Computed values

formula; space group; theory; density of states within about 0.4 eV of the Fermi level [states/eV per atom]
trigonal Ti3WAl2C2; P3m1; HSE06; 0.285